Calculated properties

When the reaction HfCp2Cl2 → C10H9Cl2Hf* + H* (by C-H scission; HfCp2Cl2 = dichlorobis(cyclopentadienyl)hafnium) at a full inhibitor layer of acetic acid (bound by AcOH → C2H3O2* + ½ H2; 7.6 per nm²), less one molecule per cell, on bare (0001) face of ruthenium (supercell area of 1.57 nm²) is calculated with r²SCAN+rVV10, the Bader charge of the reacting Ru atom at the transition state is 0.14 e, the Bader charge of the reacting C atom at the transition state is -0.17 e and the Bader charge of the reacting H atom at the transition state is 0.01 e.